Compound, Symmetry, System, Method, Remark, Result
h-boron nitride, -, "vacancy-hydrogen pair (V_N–Hᵢ), at the measured lattice, charge -1, spin 1/2, about Cs symmetry, nucleus: B with 3 N at 1.42 to 1.46 Å, 2.62 Å from the atom with the most spin, mean of 2 alike", DD-PBE0 on HSE06 geometries, -, isotropic ¹¹B hyperfine coupling constant 1.53 MHz; dipolar hyperfine coupling T of ¹¹B (A∥ = a_iso + 2T) 1.11 MHz; C_Q(¹¹B) 3.62 MHz; spin density integrated over the atom's Voronoi cell 0.018 electrons
low quartz (silicon dioxide), -, "arsenic-boron pair (As_Si–B_Si), charge +1, spin 1/2, about C1 symmetry, nucleus: B with 4 O at 1.38 to 1.51 Å, part of the defect, 1.49 Å from the atom with the most spin", PBEsol on HSE06 geometries, "HSE06, which gave the structure, may spread the hole too far", isotropic ¹¹B hyperfine coupling constant -13.6 MHz; dipolar hyperfine coupling T of ¹¹B (A∥ = a_iso + 2T) -2.17 MHz; C_Q(¹¹B) -1.03 MHz; spin density integrated over the atom's Voronoi cell -0.011 electrons
diamond cubic elemental silicon, No. 227, "boron-indium pair (B_Si–In_Si), charge -1, spin 1/2, about C3v symmetry, nucleus: B with 3 Si at 2.04 Å and 1 In at 2.46 Å, part of the defect and with the most spin", HSE06 hybrid DFT, in a test radical the isotropic part was over 25% off the all-electron value, isotropic ¹¹B hyperfine coupling constant 24.6 MHz; dipolar hyperfine coupling T of ¹¹B (A∥ = a_iso + 2T) 17.6 MHz
4H-carborundum, -, "boron-carbon pair (B_Si–Cᵢ), 4H polytype, charge 0, spin 1/2, on the hexagonal site of Si, about Cs symmetry, nucleus: B with 3 C at 1.46 to 1.58 Å, part of the defect, 1.46 Å from the atom with the most spin", r2SCAN on HSE06 geometries, in a test radical the isotropic part was over 25% off the all-electron value, isotropic ¹¹B hyperfine coupling constant -26.9 MHz; dipolar hyperfine coupling T of ¹¹B (A∥ = a_iso + 2T) -1.58 MHz
beta-trisilicon tetranitride, No. 176, "boron-carbon pair (B_Si–C_Si), charge +1, spin 1, about Cs symmetry, nucleus: B with 4 N at 1.55 to 1.61 Å, part of the defect, 1.61 Å from the atom with the most spin", HSE06 hybrid DFT, in a test radical the isotropic part was over 25% off the all-electron value, isotropic ¹¹B hyperfine coupling constant -14.5 MHz; dipolar hyperfine coupling T of ¹¹B (A∥ = a_iso + 2T) 2.73 MHz
zincblende Si₀.₅Ge₀.₅, -, "boron-vacancy pair (B_Si–V_Si), an ordered alloy, charge 0, spin 1/2, about Cs symmetry, nucleus: B with 4 Ge at 2.07 to 2.18 Å, part of the defect, 6.01 Å from the atom with the most spin", PBEsol on HSE06 geometries, -, isotropic ¹¹B hyperfine coupling constant 0.69 MHz; dipolar hyperfine coupling T of ¹¹B (A∥ = a_iso + 2T) 0.63 MHz; C_Q(¹¹B) 0.48 MHz; spin density integrated over the atom's Voronoi cell 0.007 electrons
wurtzite gallium(III) nitride, -, "boron-vacancy pair (B_Ga–V_Ga), charge 0, spin 3/2, about C1 symmetry, nucleus: B with 4 N at 1.60 to 1.66 Å, part of the defect, 1.6 Å from the atom with the most spin", PBEsol on HSE06 geometries, -, isotropic ¹¹B hyperfine coupling constant -5.74 MHz; dipolar hyperfine coupling T of ¹¹B (A∥ = a_iso + 2T) 0.79 MHz; C_Q(¹¹B) -0.28 MHz; spin density integrated over the atom's Voronoi cell -0.005 electrons